1. homogeneous gas-phase protolytic reaction between Al(C₂H₅)₂(NH₂) and NH₃ producing Al(C₂H₅)(NH₂)₂ and C₂H₆: ωB97X-D3(BJ) Al-C distance (reacting bond in the first reactant) 1.96 Å, Al-C Mayer bond order (reacting bond in the first reactant) 1.04, Hirshfeld charge on the Al in the first reactant 0.56 e, H-N distance (reacting bond in the second reactant) 1.01 Å, H-N Mayer bond order (reacting bond in the second reactant) 1.00
2. hafnium(IV) carbide (HfC) (space group Fm3̄m), (110) slab, 16.4 Å slab model cleaved across an interlayer gap of 1.64 Å, relaxed with (1×1) periodicity, each face ending in Hf and C atoms: r²SCAN work function 3.62 eV; vs observed: HfC (Fm-3m): work function = 3.47 eV (298 K)
3. β-Si3N4(0001) with 6.0 NH2 and 6.0 NH per nm², etch step (*N)2(*NH)SiCl + HF(g) → (*N)2(*NH)SiF + HCl(g) (HF replacing Cl), 1.50 nm² cell: HSE06-D3(BJ)//r2SCAN+rVV10 with a ωB97M-V cluster correction (remark: r2SCAN+rVV10 missed its lab check on barriers) activation barrier (from the adsorbed state) 1.90 eV
4. monoclinic hafnium(IV) oxide (space group P2₁/c), Y_{Hf}–C_{O} complex, charge 0, spin 1/2, on the O site with 3 Hf at a mean 2.08 Å, about C1 symmetry, nucleus: O with 3 Hf at 2.06 to 2.09 Å, 2.76 Å from the atom with the most spin: r2SCAN on HSE06 geometries (remark: in a test radical the isotropic part was over 25% off the all-electron value) isotropic ¹⁷O hyperfine coupling a -14.4 MHz, axial ¹⁷O hyperfine coupling b (A∥ = a + 2b) -4.89 MHz